Calculated properties

With PBE0-D3(BJ), we obtain for gaseous BeMe2 a Be-C bond length (central atom to ligand) of 1.680 Å, a q_IAO of the central Be of 1.40 e and a Bader charge of the central Be atom of 1.69 e.